## clean Cu(111) vs. amorphous SiO2 with 4.1 OH/nm², initial uptake of (cyclopentadienyl)tris(dimethylamido)hafnium after the inhibitor (dimethylamino)trimethylsilane (100 Pa; a full layer wherever it stays), P_prec = 10 Pa
transition-state theory on r²SCAN+rVV10 (no better than guessing on published processes) results
remark: this method missed its lab check on sticking probabilities; first steps on ideal surfaces, not a film's selectivity; one patch of a glass that a learned potential made; the slab has a lower form; this approach missed its lab check on selectivity; uptake on Cu(111) may be too high; uptake on SiO2 is rough
log10 of the uptake rate on Cu(111) over that on SiO2 (150 °C): 29.4
log10 of the uptake rate on Cu(111) over that on SiO2 (250 °C): 25.3